Computed values

crystal & symmetry & system & theory & remark & result \\
\hline
gas-phase insertion pathway from AlH(CH$_{3}$)$_{2}$ + SiHCl to AlH(SiHClCH$_{3}$)(CH$_{3}$) & - & - & PW6B95-D3(BJ)//ωB97X-D3(BJ) & an atom bridges the metal and another atom in the product & reaction enthalpy at 298 K -194.7 kJ/mol \\
zinc-blende InP & F-43m & Si on In's site next to a vacancy of P, charge +1, spin 1/2, about Cs symmetry, nucleus: P with 4 In at 2.55 to 2.57 Å, 6.28 Å from the atom with the most spin, mean of 2 alike & HSE & the isotropic part lacks core polarization & isotropic ³¹P hyperfine coupling a 32.3 MHz; axial ³¹P hyperfine coupling b (A∥ = a + 2b) 6.02 MHz \\
the reaction N2H4* → 2 NH2* on Ru(0001) precovered with 5.9 CH3 per nm² & - & 1.02 nm² cell & RPBE//rev-vdW-DF2 & - & activation barrier from the adsorbed reactant 0.32 eV; reverse activation barrier from the separately adsorbed products 2.07 eV; energy of the transition state less that on the clean surface, both relative to the gas 0.52 eV \\
amorphous In-Zn-O with In:Zn = 1:1 & - & O atom (bonded to 3 In; 2.97 Å from the defect) at interstitial H (charge -1; as H on metal; nearest metals In at 1.8 Å, In at 2.7 Å, Zn at 2.9 Å, In at 2.9 Å and Zn at 3.5 Å) & r²SCAN & such values missed their lab check; a learned potential made the glass; the structure isn't a minimum in HSE06; usually not the lowest form at this charge & quadrupole coupling C_Q of ¹⁷O 4.32 MHz; field-gradient asymmetry η 0.77 \\
abstraction IrH(PF$_{3}$)$_{4}$(g) + CH$_{3}$(g) → Ir(PF$_{3}$)$_{4}$(g) + CH$_{4}$(g) & - & - & transition-state theory with Eckart tunneling on ωB97M-V//ωB97X-D3(BJ) & not checked against measurements; overstated, as the saddle lies below the reactants; strong spin-orbit coupling is left out & log10 of the reaction probability per collision (100 °C, high-pressure limit) -4.3; log10 of the reaction probability per collision (200 °C, high-pressure limit) -4.3; log10 of the reaction probability per collision (300 °C, high-pressure limit) -4.3; log10 of the reaction probability per collision (400 °C, high-pressure limit) -4.3 \\
Sn diffusion in the Ir bulk & - & - & r²SCAN & this method missed its lab check & energy of the substitutional Sn above the most stable state of Sn there 0.00 eV; energy of the pair of substitutional Sn and a vacancy on Ir sites above the most stable state of Sn there 1.21 eV \\
rhombohedral lanthanum aluminate & - & substitutional Ni impurity at the Al site, spin state with total moment 1 μB for defect charge 0 and 2 μB for defect charge -1 & HSE & - & transition level above valence band (0/-1) 1.53 eV; transition level below conduction band (0/-1) 3.93 eV \\
gas-phase ligand exchange SiH(CH3)3 + Si(CH3)3(N(CH3)2) → SiH(CH3)2(N(CH3)2) + Si(CH3)4 & - & - & ωB97M-V//ωB97X-D3(BJ) & not checked against measurements & reaction enthalpy at 298 K 1.0 kJ/mol; Gibbs energy of reaction at 100 °C and 1 bar 3.2 kJ/mol; Gibbs energy of reaction at 200 °C and 1 bar 3.8 kJ/mol; Gibbs energy of reaction at 300 °C and 1 bar 4.4 kJ/mol; Gibbs energy of reaction at 400 °C and 1 bar 5.0 kJ/mol \\
amorphous 3:1:1 indium-gallium-zinc oxide & - & O atom (bonded to 2 In, 1 Ga and 1 Zn at 1.86 to 2.17 Å), pristine, quenched model 8 & r²SCAN with semicore states & such values missed their lab check; a learned potential made the glass & quadrupole coupling C_Q of ¹⁷O 4.20 MHz \\
gaseous Ce2(OtBu)8 in the saturated vapor over solid Ce2(OtBu)8 & - & crystal of discrete molecules packed in P21/c, 2 f.u. in the primitive cell & PBE0-D4//rev-vdW-DF2 & the same calculation in rev-vdW-DF2 missed its lab check on differences between like compounds; melting and decomposition are ignored; this method overstates metal-organics' vapor pressures, on average over tenfold; a very soft mode may overstate the entropy and pressure & mole fraction (at the temperature where the vapor pressure is 1 Torr) 0.00039 \\
amorphous In-Ga-Zn oxide (In:Ga:Zn = 1:4:1) & - & O atom (bonded to 1 In and 2 Ga; 3.98 Å from the defect) at interstitial H (charge -1; as H on metal; nearest metals Ga at 1.8 Å, In at 1.9 Å, Ga at 2.2 Å, Ga at 3.2 Å and Ga at 3.3 Å) & r²SCAN & not checked against measurements; a learned potential made the glass; usually not the lowest form at this charge; includes a lasting rearrangement of the glass; without the cell's charged background, about 0.2 eV higher per unit of positive charge; with the core hole its sign may differ & initial-state O 1s binding-energy shift (relative to its element's mean in the defect-free film) -0.18 eV; initial-state O 1s binding-energy shift (relative to the same atom without the defect) 0.31 eV \\
Rh in place of one Si atom 0.4 Å below the Si-terminated TaSi2(10-12) surface & - & - & r²SCAN+rVV10 on rescaled rev-vdW-DF2 geometries & the same calculation in rev-vdW-DF2 missed its lab check on pure metals & substitution energy (Rh taken from solid Rh, Si returned to solid Si) 0.77 eV; segregation energy (from the like site 4.2 Å deep, negative if this site is favored) -0.50 eV \\
vapor-phase ligand metathesis of Ti(CH$_{3}$)$_{2}$F$_{2}$ with Al(CH$_{3}$)$_{3}$ giving Ti(CH$_{3}$)$_{3}$F and Al(CH$_{3}$)$_{2}$F & - & - & r²SCAN-D4//ωB97X-D3(BJ) & not checked against measurements & reaction enthalpy at 298 K 24.6 kJ/mol \\
HfZrO4 & Pc & La on Hf's site next to Ta on Hf's site, an ordered alloy, in its lowest form at each charge & r²SCAN & the supercell may bias an open shell's anisotropy; not checked against measurements & slope of the formation energy with tensile biaxial strain in the (001) plane (charge -1, Fermi level at the valence band top) -217 meV/%; slope of the formation energy with tensile strain under uniaxial stress along [100] (charge -1, Fermi level at the valence band top) -35 meV/% \\
vapor-phase ligand metathesis of GaH(C$_{2}$H$_{5}$)$_{2}$ with SiH$_{4}$ giving GaH$_{2}$(C$_{2}$H$_{5}$) and SiH$_{3}$CH$_{2}$CH$_{3}$ & - & - & transition-state theory with Eckart tunneling on r²SCAN-D4//ωB97X-D3(BJ) & not checked against measurements & log10 of the rate constant in cm³ molecule⁻¹ s⁻¹ (100 °C, high-pressure limit) -28.2; log10 of the rate constant in cm³ molecule⁻¹ s⁻¹ (200 °C, high-pressure limit) -25.2; log10 of the rate constant in cm³ molecule⁻¹ s⁻¹ (300 °C, high-pressure limit) -23.2; log10 of the rate constant in cm³ molecule⁻¹ s⁻¹ (400 °C, high-pressure limit) -21.8 \\
aqueous cleavage of the Si-Si bond of SiH(NH2)2-SiH3 (a cluster model of silicon-rich nitride) by water & - & pure water, 3 explicit water molecules added, via the associative pathway & ωB97M-V/SMD//B3LYP-D4 & this method missed its lab check; the change with temperature is unreliable & Gibbs energy barrier at 80 °C (largest rise from the reactants or any minimum reached first) 83.8 kJ/mol; log10 of the Eyring rate per bond in s⁻¹ (80 °C, in pure water) 0.5; Gibbs energy barrier at 160 °C (largest rise from the reactants or any minimum reached first) 97.1 kJ/mol; log10 of the Eyring rate per bond in s⁻¹ (160 °C, in pure water) 1.2 \\
fluorinated monoclinic HfO2(-111), with 18.3 F per nm² & - & ligand transfer F* + NbCl5 → Cl* + NbFCl4, which hands Cl to a top Hf atom (originally bonded to 5 F and 3 O), 1.31 nm² cell & rev-vdW-DF2//r²SCAN+rVV10 & not checked against measurements; the product has a lower form; the starting site has a lower form; the surface is metastable, as it has a lower form & reaction energy (from the most strongly bound state found to the separated products) 1.37 eV \\
copper dialuminide (CuAl$_{2}$) & I4/mcm & (100) cleavage, C16 structure, cut through one atomic plane with its atoms split between the two sides, Al-terminated on both sides & r²SCAN & this cut was chosen for its relaxed work, and a flat one may break fewer bonds & density of broken bonds 52.1 per nm² \\
amorphous In-Ga-Zn oxide (In:Ga:Zn = 4:1:1) & - & O atom (bonded to 2 In and 2 Ga; 3.21 Å from the defect) at an O vacancy holding one H (charge +1; as H on metal; the missing O was bonded to 4 In; nearest metals In at 2.1 Å, In at 2.3 Å, In at 2.5 Å, In at 2.6 Å and Ga at 3.3 Å) & HSE06 on r²SCAN geometries & such values missed their lab check; a learned potential made the glass & quadrupole coupling C_Q of ¹⁷O 4.80 MHz \\
amorphous In-Ga-Zn oxide (In:Ga:Zn = 1:2:1) & - & Zn atom (bonded to 5 O at 2.00 to 2.14 Å), defect-free, quenched sample 6 & r²SCAN with semicore states & such values missed their lab check; a learned potential made the glass & quadrupole coupling C_Q of ⁶⁷Zn 22.9 MHz \\
silicon carbodiimide nitride (Si$_{2}$CN$_{4}$) & Aea2 & substitutional Ta impurity at the Si site & HSE & spin-orbit coupling matters here, and is left out; less sure for a partly filled d or f shell; the host's gap may be too narrow; this method missed its lab check & transition level above valence band (+1/0) 3.22 eV; transition level below conduction band (+1/0) 2.56 eV \\
CH$_{3}$CH(CH$_{3}$)OH(ad) → CH$_{3}$CH(CH$_{3}$)O(ad) + H(ad) on Cp/Rh(111) (Cp precoverage 1.9 × 10¹⁴ cm⁻²) & - & supercell area of 1.57 nm² & harmonic transition-state theory on rev-vdW-DF2 & this method missed its lab check on clean surfaces' barriers; may be too fast, as any rise to the separated fragments isn't counted & log10 of the forward rate constant in s⁻¹ (200 °C) 8.6; log10 of the forward rate constant in s⁻¹ (300 °C) 9.3; log10 of the forward rate constant in s⁻¹ (400 °C) 9.8 \\
amorphous In-Zn-O with In:Zn = 1:3 & - & O atom (of a hydroxyl; neighbours Zn at 2.04 Å (which has 4 O), Zn at 2.05 Å (4 O), In at 2.21 Å (6 O); H at 1.005 Å; 1.01 Å from the defect) at interstitial H (charge +1; as a hydroxyl; nearest metals Zn at 2.3 Å, Zn at 2.4 Å, In at 2.7 Å, Zn at 2.9 Å and Zn at 3.2 Å) & r²SCAN & such values missed their lab check; a learned potential made the glass; includes a lasting rearrangement of the glass & quadrupole coupling C_Q of ¹⁷O -3.79 MHz; field-gradient asymmetry η 0.49 \\
amorphous Si3N4 with 4.3 NH2 and 4.3 NH per nm² & - & etch step (*N)3SiF + HF(g) + H2O(g) → (*N)2SiF2 + *NH + H2O(g) (HF breaking the Si-N back bond, with H2O as the proton's relay), at the Si that starts bonded to F at 1.61, N at 1.74, N at 1.74 and N at 1.75 Å, whose 1.74 Å bond breaks, 1.16 nm² cell & HSE06-D3(BJ)//r²SCAN+rVV10 & not checked against measurements; one patch of a glass that a learned potential made; one site of one small amorphous model; the surface is metastable, as it has a lower form & co-adsorption energy of both molecules before reaction (negative if bound) -1.51 eV \\